Computed values

crystal & symmetry & system & method & volume [Å³ per atom] \\
\hline
NiAs-type nickel bismuthide & #194 & +2% uniaxial deformation along [0001] & PBEsol & 19.0 \\
Zn$_{2}$SnGeO$_{6}$ & #146 & - & AM05 & 10.6 \\